{"compound": "Rb2FeBr5", "space_group": "I4mm", "method": "HSE06", "remark": "not the ground state", "calculated band-gap energy [eV]": 2.48}
{"compound": "tetragonal Ba₂AgSbO₆", "space_group": "I4/m", "system": "[001] axis strained uniaxially by +2.4%", "method": "HSE06", "cell volume per atom [Å^3/atom]": 14.7}